Calculated properties

NiBi<sub>4</sub> (P4/nbm) by PBEsol+DMFT -> largest local d moment surviving at long times in the paramagnet 0.045 Bohr magnetons, largest instantaneous d-shell moment m<sub>inst</sub> 0.981 Bohr magnetons, quasiparticle mass enhancement factor m*/m<sub>b</sub> 1.104
Pb<sub>3</sub>Sn<sub>2</sub>SeTe<sub>4</sub>(100) surface (Imm2), thickness t = 4.5 Å by DFT-PBEsol -> surface formation energy 0.25 J/m²
MgZr<sub>3</sub>Co<sub>2</sub>(101) surface (P4/mmm), thickness t = 5.9 Å by DFT (r2SCAN) (remark: doubtful: it includes the strain energy of another functional's geometry) -> surface formation energy 2.00 J/m²
MoSTe (P3m1), selenium substitutional on sulfur (site 1 of 3), site fraction 1/12 by HSEsol -> calculated ε(lowest unoccupied) − ε(highest occupied) 0.186 eV
CaCuAs (P-6m2), neutral arsenic vacancy, relative to the pure elements, supercell of 24 atoms by DFT-PBEsol -> formation energy 3.38 eV
H6Cu3ZnO6Cl2 (P-3m1), neutral H vacancy, 36-atom cell by vdW-DF2 -> total spin moment m<sub>s</sub> of the cell 4.999 Bohr magnetons, largest single-site spin moment (m<sub>max</sub>) 0.617 Bohr magnetons
Sr<sub>2</sub>SbSnP(010) surface (P2<sub>1</sub>/m), thickness t = 13.2 Å by hybrid DFT (HSE06) -> mean nearest-neighbour distance 2.777 Å, slab thickness between the outermost nuclei 11.84 Å, minimum interatomic distance 2.405 Å
Mn<sub>3</sub>Co<sub>7</sub>(101) surface (P4/mmm), thickness t = 9.6 Å by hybrid DFT (HSE06) (remark: not the ground state; doubtful) -> magnetic moment per atom 2.48 μ_B/atom
YSi2 (P6/mmm), Bi substituting for Si, 1 in 16 by optB88-vdW -> DOS near E<sub>F</sub> (about ±0.4 eV) 0.506 states/eV per atom
In<sub>5</sub>Ga<sub>3</sub>P<sub>4</sub>As<sub>4</sub> (Cm), neutral gallium-on-indium antisite (site 2 of 5), relative to the pure elements, supercell of 32 atoms by hybrid DFT (HSE06) (remark: doubtful: it includes the strain energy of another functional's geometry) -> formation energy -0.19 eV
SnSi<sub>3</sub>(100) surface (Pmmn), 12.1 Å thick hydrogen-passivated film by HISS+SOC -> ionization energy 5.21 eV
UBC(100) surface (Cmcm), thickness t = 9.0 Å by DFT-PBEsol -> surface formation energy 2.98 J/m²